[PBEsol] NaFeAs [P4/nmm]: density of states within about 0.2 eV of the Fermi energy = 0.501 states/eV per atom